formula  symmetry  system  method  remark  lowest resonance frequency in phonon scattering from the phase shifts, including broad resonances [THz]
GaInZnO4  R3m  Y atom occupying an In lattice site, ordered model, charge q = 0  HSE06 (partly with r²SCAN force constants) + T-matrix  not checked against measurements; the real, disordered material conducts heat much less well  2.5
rutile GeO2  P42/mnm  Sn on Ge's site, neutral  HSE06 (partly with r²SCAN force constants) + T-matrix  not checked against measurements  4.4
zinc-blende GeSi  F-43m  Nb on Si's site, ordered model, charge -1, 2 unpaired electrons  HSE06 (partly with r²SCAN force constants) + T-matrix  not checked against measurements; leaves out scattering by the defect's spin or reorientation; from a small supercell, whose images affect the defect strongly; the real, disordered material conducts heat much less well  2.0
4H-SiC  P63mc  Rh on C's site, 4H polytype, quasi-cubic (k) C site, charge +1  HSE06 (partly with r²SCAN force constants) + T-matrix  not checked against measurements; the defect's scattering is probably a little low; a charged defect's resonance can depend on the cell's size; from a small supercell, whose images affect the defect strongly  3.1